Calculated properties

According to HSE06 on r²SCAN geometries, an In atom (bonded to 5 O; 3.92 Å from the defect) at interstitial H (charge -1; as a hydroxyl; nearest metals In at 2.5 Å, In at 2.5 Å, In at 2.8 Å, Zn at 2.8 Å and In at 3.0 Å) in non-crystalline InGaZnO$_4$ formed by cooling at 270 kelvin per picosecond (remark: such values missed their lab check, which had only other elements; a learned potential made the glass; metals trap two of the electrons, and in HSE06 such forms are almost never as stable as charge +1) has a ¹¹⁵In quadrupolar coupling constant C_Q of 361 MHz.